Computed values

[LDA] InGa₄AlP₆ (space group P3m1), Ti_Ga (site 1 of 4), sublattice concentration 1/12: total spin magnetic moment of the cell = 0.997 μ_B, max. atomic spin moment m_s = 0.568 μ_B
[LDA] zinc-blende gallium monophosphide (space group F-43m), neutral Gaᵢ, simulation box of 32 atoms (remark: doubtful): total spin magnetic moment of the cell = 0.000 μ_B, max. atomic spin moment m_s = 0.000 μ_B
[r2SCAN+D3(BJ)-ATM] wurtzite AlP (space group P63mc), neutral Al vacancy, 48-atom cell (remark: doubtful): total spin magnetic moment of the cell = 3 μ_B
[PBEsol] Sc₄AlInN₆ (space group C2/m), Cd_Sc (site 1 of 2), sublattice concentration 1/8 (remark: doubtful: a missing or small moment may come from starting with too little spin, or none): total spin magnetic moment of the cell = 0.000 μ_B, max. atomic spin moment m_s = 0.000 μ_B
[LDA] InAl₂As₃ (space group P3m1), neutral V_Al (site 2 of 2), simulation box of 24 atoms (remark: doubtful: the moment doesn't fit the electron count, so bands are partly filled on this k-mesh): total spin magnetic moment of the cell = 0.658 μ_B, max. atomic spin moment m_s = 0.038 μ_B
[PBE] beta-cristobalite silicon(IV) oxide (space group I-42d), Ag_Si, sublattice concentration 1/8: total spin magnetic moment of the cell = 2.998 μ_B, max. atomic spin moment m_s = 0.805 μ_B
[LDA] Hf3ZrSe8 (space group P2/m), neutral Se vacancy (site 4 of 4), 24-atom cell (remark: doubtful: the moment doesn't fit the electron count, so bands are partly filled on this k-mesh): total spin magnetic moment of the cell = 1.262 μ_B, max. atomic spin moment m_s = 0.153 μ_B
[PBEsol] calcium metavanadate (space group C2/m), neutral Hᵢ, simulation box of 27 atoms: total spin magnetic moment of the cell = 0.999 μ_B
[PBE] ScIn₂GaO₆ (space group R3), neutral V_Sc, simulation box of 40 atoms: total spin magnetic moment of the cell = 3 μ_B, max. atomic spin moment m_s = 0.456 μ_B
[r2SCAN] xenotime YPO4 (space group I41/amd), Ge substituting for P, 1 in 6: total spin magnetic moment of the cell = 0.996 μ_B, max. atomic spin moment m_s = 0.101 μ_B
[HSE06] InGaSe2 (space group P-6m2), Pb substituting for In, 1 in 8 (remark: doubtful): total spin magnetic moment of the cell = 0.498 μ_B, max. atomic spin moment m_s = 0.097 μ_B
[PBEsol] RbMnSb (space group P4/nmm), neutral Hᵢ, 24-atom supercell, -1.5% in-plane biaxial strain, (001)-oriented in the ordered crystal's frame: total spin magnetic moment of the cell = 1 μ_B
[PBEsol] Y₂PF₃ (space group Cmmm), neutral V_F (site 1 of 2), simulation box of 24 atoms (remark: doubtful: the moment doesn't fit the electron count, so bands are partly filled on this k-mesh): total spin magnetic moment of the cell = 0.554 μ_B, max. atomic spin moment m_s = 0.014 μ_B
[PBE] Mg₃Al₂O₆ (space group R3m), Ag_Mg (site 2 of 3), sublattice concentration 1/12: total spin magnetic moment of the cell = 1 μ_B, max. atomic spin moment m_s = 0.341 μ_B
[r2SCAN+D3(BJ)-ATM] WSeTe, Sb_W in a sheet, sublattice concentration 1/12 (remark: doubtful): total spin magnetic moment of the cell = 1 μ_B
[PBE] Li₂MgMn₃O₈ (space group R-3m), Fe_Mn, sublattice concentration 1/6: total spin magnetic moment of the cell = 17 μ_B, max. atomic spin moment m_s = 2.461 μ_B